Calculated properties

Pd2GeSi [#99] / r2SCAN meta-GGA / D(E) averaged from about 0.4 eV below to about 0.4 eV above EF: 0.260 states/eV per atom
Sn3Sb2Se6 [#162], (10-10) face, 12.1 Å film / GGA-PBEsol (remark: doubtful: the cell's symmetry or starting geometry may have kept it from a lower structure) / theoretical energy band gap: 0.00 eV